Task: estimate the r2SCAN+rVV10 result for MoO2Br2 adsorbed on a full inhibitor layer of acetic acid (bound by AcOH + OH* → C2H3O2* + H2O; 3.4 per nm²) on amorphous SiO<sub>2</sub> with 4.1 OH per 100 Å² of surface (1.45 nm² cell) (remark: not checked against measurements; one patch of a glass that a learned potential made; the slab has a lower form).
Answer: molecular adsorption energy (negative if bound) -0.89 eV

Q: What does r2SCAN ΔSCF give for a N substitutional on O in IGZO (P2/m) (Ga and Zn ordered in rows, charge -1, on the O site with 2 Ga at 1.90 Å and 2 Zn at 1.99 to 2.34 Å, atom: Ga with 1 N at 1.87 Å and 4 O at 1.90 to 2.34 Å, 1.9 Å from the defect) (remark: such values missed their lab check, which had only other elements)?
A: The core-level Ga 2p binding-energy shift (relative to the perfect crystal) is -0.82 eV, the initial-state part of the Ga 2p shift (relative to the perfect crystal) is -0.66 eV and the final-state (screening) part of the Ga 2p shift (relative to the perfect crystal) is -0.16 eV.